Calculated properties

Q: What does HSE03 give for the (010) surface of SnZnO2 (Pm) (5.1 Å film)?
A: The electron affinity is 3.30 eV.

Task: estimate the r2SCAN+D4 result for a V_As^× center (site 2 of 2) in ordered GaAs0.75Sb0.25 (Pmm2, orthorhombic) (32-atom host supercell, chemical potentials taken from the elemental phases) (remark: doubtful: it includes the strain energy of another functional's geometry).
Answer: formation energy 3.63 eV

Q: What does r2SCAN+rVV10 give for a two-dimensional (2D) nanosheet of Tl2HfSe3 (P21/m, monoclinic) (2-layer slab)?
A: The electron affinity is 3.19 eV.

Q: What does r2SCAN meta-GGA give for a Ni_Pt center (site 1 of 3) in Sr2Pt4Ga3As (C222, orthorhombic) (on 1 of 12 sublattice sites) (remark: doubtful: the cells may differ in a second way, such as a distortion that only some of them made, so their differences needn't come from the stated change)?
A: The lattice constant a is 6.350 Å and the lattice constant b is 6.245 Å.

Q: What does PET-OMat-S (machine-learned potential) give for PtNiAl3 (P3m1, trigonal) (remark: without LO-TO splitting)?
A: The highest zone-center phonon frequency is 370 cm⁻¹.

Task: estimate the optB88-vdW result for Pt substituting for Cr in MgCr2O4 (I41/amd) (1 in 8) (remark: doubtful: it includes the strain energy of another functional's geometry).
Answer: substitution energy 5.54 eV

Q: What does GGA-PBEsol give for Pd3Pb (R-3m, rhombohedral)?
A: The density of states within about 0.4 eV of the Fermi level is 0.452 states/eV per atom.

Q: What does GGA-PBEsol give for the (110) surface of Ba2CaWO6 (Fm-3m) (11.8 Å film)?
A: The electron affinity is 2.34 eV.

Task: estimate the r2SCAN meta-GGA result for a two-dimensional (2D) nanosheet of AsSe2 (C2, monoclinic) (2-layer slab).
Answer: calculated band gap 1.76 eV

Task: estimate the r2SCAN meta-GGA result for Sb substituting for Te (site 2 of 2) in BaSrTe2 (R3m) (1 in 14).
Answer: net spin moment of the cell 1 μB

Q: What does r2SCAN+rVV10 give for an O_F center in SnFBr (P21/m, monoclinic) (on 1 of 12 sublattice sites)?
A: The substitution energy is 2.22 eV.

Q: What does r2SCAN meta-GGA give for V2ZnN (P63/mmc, hexagonal)?
A: The density of states within about 0.4 eV of the Fermi level is 0.643 states/eV per atom.

Q: What does GGA-PBEsol give for a Li_Zr center in scheelite-type ZrGeO4 (on 1 of 8 sublattice sites)?
A: The net spin moment of the cell is 3 μB and the largest spin moment on one atom is 0.252 μB.

Task: estimate the HSEsol result for SrCuBi (Cmcm).
Answer: volume 26.9 Å³ per atom

Task: estimate the r2SCAN meta-GGA result for LaIr2SnSb (P4/nmm, tetragonal).
Answer: formation energy -0.73 eV per atom

Q: What does HSE03+SOC give for LaRuGe3 (I4mm)?
A: The calculated band gap is 0.00 eV.

Task: estimate the DFT-LDA result for the (010) surface of Pb5SSe3Te (Cm) (6.5 Å film) (remark: doubtful: it includes the strain energy of another functional's geometry).
Answer: surface energy 0.52 J/m²

Task: estimate the GGA-PBEsol result for the (10-10) surface of kotulskite (PdTe) (P63/mmc) (10.8 Å film).
Answer: surface energy 0.57 J/m²

Task: estimate the HSE06 hybrid DFT result for a Mg_Ti center (site 2 of 2) in Ta5Ti3C8 (C222, orthorhombic) (on 1 of 6 sublattice sites).
Answer: substitution energy 3.09 eV

Q: What does HSE06 hybrid DFT give for Ag2In5Sn (Cm)?
A: The density of states within about 0.2 eV of the Fermi level is 0.337 states/eV per atom.

Task: estimate the r2SCAN+SOC result for a V_Sr^× center in SrSi2 (R-3m, rhombohedral) (24-atom simulation cell, Si-rich chemical potentials) (remark: doubtful: it includes the strain energy of another functional's geometry).
Answer: formation energy 1.54 eV

Q: What does r2SCAN meta-GGA give for a V_F^× center (2-fold site) in CsSrF3 (P4/mbm, tetragonal) (supercell of 30 atoms)?
A: The mean outward shift of the defect site's first shell of neighbours is -0.020 Å and the largest shift of a host atom is 0.181 Å.

Task: estimate the rVV10 result for a sheet of SnS (Cmc21) (3 layers).
Answer: cleavage energy 0.54 J/m²

Task: estimate the r2SCAN meta-GGA result for Y5Ge6 (Cmmm).
Answer: density of states within about 0.4 eV of the Fermi level 0.422 states/eV per atom